DFT results

With r²SCAN+U+rVV10, we obtain for monoclinic CrNa3K3Br8 in #12 a ΔHf of -1.7 eV atom⁻¹.

With r²SCAN+rVV10, we obtain for C14H18Ag2Br4N2 in P21/c a ΔHf of -0.1 eV atom⁻¹.

With r²SCAN+U, we obtain for triclinic Fe4Li2O3F8 in #2 a ΔHf of -2.4 eV atom⁻¹.

Calculations on orthorhombic P4S3 in #62 with r²SCAN+rVV10 yield a ΔHf of -0.2 eV atom⁻¹. Experimentally, P4S3 (A) has a formation enthalpy of -53.5 kcal/mol (298 K).